First-principles data

r²SCAN+D3(BJ)-ATM predicts that a substitutional Hg impurity at the Ag site in K$_2$AuAgO$_4$ (Pm) (1 in 4) (remark: doubtful: it relaxed to a cell whose proportions differ from the given one's by over 8%) has a total magnetization of the cell of 1 Bohr magnetons and a maximum local spin moment of 0.238 Bohr magnetons.
PBEsol+SOC predicts that a substitutional Rh impurity at the Sn site in Sr$_2$SnO$_4$ (Cmce) (1 in 4) (remark: doubtful: the moment doesn't fit the electron count, so bands are partly filled on this k-mesh) has a total magnetization of the cell of 0.653 Bohr magnetons, a maximum local spin moment of 0.338 Bohr magnetons and a highest atom-resolved orbital moment m$_L$ in absolute value of 0.021 Bohr magnetons.
PBEsol gives a substitutional Ni impurity at the Mg site (site 1 of 2) in clinoenstatite-type MgGeO$_3$ (1 in 8) a total magnetization of the cell of 2 Bohr magnetons and a maximum local spin moment of 1.574 Bohr magnetons.
HSE06 predicts that neutral In on the Co site in InCoTiS$_3$ (P2$_1$/m) (36-atom cell) has a total magnetization of the cell of 8 Bohr magnetons and a maximum local spin moment of 2.058 Bohr magnetons.
r²SCAN+D3(BJ) predicts that a substitutional vanadium impurity at the Si site in orthorhombic SiS$_2$ (Ibam) (1 in 12) has a total magnetization of the cell of 1 Bohr magnetons and a maximum local spin moment of 0.983 Bohr magnetons.
HSE06 gives a substitutional Ta impurity at the Sb site (site 2 of 2) in hexagonal GeSb$_4$Te$_7$ (P$\bar{3}$m1) (1 in 12) a total magnetization of the cell of 2 Bohr magnetons and a maximum local spin moment of 1.337 Bohr magnetons.
BEEF-vdW gives a substitutional Cr impurity at the vanadium site in Ta$_6$NbVC$_4$ (P3m1) (1 in 4) (remark: doubtful) a total magnetization of the cell of 0.959 Bohr magnetons and a maximum local spin moment of 0.784 Bohr magnetons.
LDA predicts that Cd substituting for Al (4-fold site) in Ca2Al2O5 (Ima2) (1 in 8) (remark: doubtful: the moment doesn't fit the electron count, so bands are partly filled on this k-mesh) has a total magnetization of the cell of 0.777 Bohr magnetons and a maximum local spin moment of 0.106 Bohr magnetons.
LDA gives a substitutional Ga impurity at the Ca site in powellite (CaMoO$_4$) (1 in 4) a total magnetization of the cell of 0.998 Bohr magnetons and a maximum local spin moment of 0.574 Bohr magnetons.
SOGGA predicts that a neutral Cs vacancy (next to 3 Br and 3 Cl) in Cs$_3$ClBr$_2$ (P$\bar{3}$m1) (24-atom cell) has a total magnetization of the cell of 0.999 Bohr magnetons and a maximum local spin moment of 0.118 Bohr magnetons.
LDA predicts that a neutral Ca vacancy (site 2 of 2) in LiCa$_2$AgCl$_6$ (R3) (30-atom cell) (remark: doubtful) has a total magnetization of the cell of 0.000 Bohr magnetons.
rVV10 gives a neutral Bi vacancy (site 4 of 4) in GeBi$_4$S$_7$ (Cm) (36-atom cell) a total magnetization of the cell of 1 Bohr magnetons and a maximum local spin moment of 0.176 Bohr magnetons.